{"compound": "Sn3Zr5Si (10-10)", "space_group": "P63/mcm, #193", "method": "r²SCAN+rVV10", "surface energy [J/m²]": 1.70}
{"compound": "Sr2PCl (0001)", "space_group": "R-3m, #166", "method": "r²SCAN+rVV10", "surface energy [J/m²]": 0.48}
{"compound": "La3Ag2Zn2Si4", "space_group": "Immm", "system": "(110) surface", "method": "DFT-r2SCAN", "surface energy [J/m²]": 1.22}
{"compound": "Ba4Zn3Ga5", "space_group": "P-6m2", "system": "(11-21) surface", "method": "DFT-r2SCAN", "surface energy [J/m²]": 0.70}
{"compound": "SnHf2 (013)", "space_group": "Pnma, #62", "method": "r²SCAN+rVV10", "surface energy [J/m²]": 1.83}
{"compound": "Pd2Y3 (10-10)", "space_group": "R-3, #148", "method": "DFT (LDA)", "surface energy [J/m²]": 1.21}
{"compound": "Th4CN3", "space_group": "I4/mmm", "system": "(105) surface", "method": "DFT-r2SCAN", "surface energy [J/m²]": 1.41}
{"compound": "MnCoB", "space_group": "Fmmm", "system": "(101) surface", "method": "DFT-r2SCAN", "surface energy [J/m²]": 2.46}
{"compound": "Sn5In2Ir5 (211)", "space_group": "I4mm, #107", "method": "DFT-r2SCAN", "surface energy [J/m²]": 1.21}
{"compound": "SnTa3 (211)", "space_group": "Pm-3n, #223", "method": "DFT-r2SCAN", "surface energy [J/m²]": 2.04}
{"compound": "Ho6WO12", "space_group": "R-3", "system": "(21-31) surface", "method": "DFT-r2SCAN", "surface energy [J/m²]": 1.09}
{"compound": "t-triiron boride (112)", "space_group": "I-4, #82", "method": "DFT-r2SCAN", "surface energy [J/m²]": 2.57}
{"compound": "ZrAuGa", "space_group": "P-6m2", "system": "(0001) surface", "method": "DFT-r2SCAN", "surface energy [J/m²]": 1.67}
{"compound": "MgTe", "space_group": "F-43m", "system": "(100) surface", "method": "DFT-r2SCAN", "surface energy [J/m²]": 0.55}
{"compound": "skutterudite Ir2Sn3Se3 (31-42)", "method": "DFT-r2SCAN", "surface energy [J/m²]": 1.06}
{"compound": "Cu2Ba2S3 (20-1)", "space_group": "C2/m, #12", "method": "DFT-r2SCAN", "surface energy [J/m²]": 0.40}